With DFT (r2SCAN), we obtain for Cr2AsBr (space group P3m1) (at p = 4 GPa) a net magnetic moment of 0.29 μB/atom.
Calculations on titanium vanadium oxide (TiVO4) (space group Pc) (+3% (010) biaxial strain, out-of-plane dimension fixed) with PW91 yield a net magnetic moment of 0.17 μB/atom.
Calculations on lithium vanadium fluoride (LiVF4) (space group I41/a) (ferromagnetic) with revPBE yield a net magnetic moment of 0.33 μB/atom.
Calculations on La2CoSnO6 (space group Fm-3m) (at 10 GPa) with DFT (PBE) yield a net magnetic moment of 0.01 μB/atom.
With DFT (PBEsol), we obtain for Co6Pd intermetallic (space group P-3m1) a net magnetic moment of 1.42 μB/atom.
Calculations on Ni3Au3InSn (space group Pmm2) with AM05 yield a net magnetic moment of 0.07 μB/atom.
Calculations on a 2D sheet of VSe2 (vanadium diselenide) (both in-plane lattice constants changed by +0.8%) with hybrid DFT (HSE06) (remark: not the ground state; doubtful) yield a net magnetic moment of 0.33 μB/atom.
Calculations on MnHgSe2 (space group Cm) (+3% uniaxial strain along [001]) with LDA+U yield a net magnetic moment of 0.00 μB/atom.
With PBE+U, we obtain for LaMn4Co3O12 (space group Im-3) a net magnetic moment of 1.10 μB/atom.
With DFT (PBE), we obtain for HfCoSn intermetallic (space group P-62c) a net magnetic moment of 0.00 μB/atom.
With DFT (PBE), we obtain for Co4Al3Fe intermetallic (space group P4/mmm) (+1% (100) biaxial strain) a net magnetic moment of 0.66 μB/atom.
Calculations on CdNi2GeO5 (space group P4/nmm) with PBE+U yield a net magnetic moment of 0.00 μB/atom.
Calculations on Pb2NbRuO6 (space group P4/mmm) with DFT (r2SCAN) yield a net magnetic moment of 0.11 μB/atom.
With DFT (PBEsol), we obtain for MnPt (platinum manganese) (space group Pm-3m) (remark: not the ground state) a net magnetic moment of 2.23 μB/atom.
Calculations on WMoCo6 (space group P4/mmm) with RPBE yield a net magnetic moment of 0.21 μB/atom.
With revPBE, we obtain for iron cobalt nickel boride (Fe2CoNiB2) (space group Fmm2) a net magnetic moment of 0.76 μB/atom.